{"formula": "PtMo2C", "sg": "P-3m1, No. 164", "xc": "r2SCAN", "4d-projected local density of states at the Fermi level per eV per molybdenum atom": 0.97, "5d-projected local density of states at the Fermi level per eV per platinum atom": 0.57, "2p-projected local density of states at the Fermi level per eV per carbon atom": 0.14}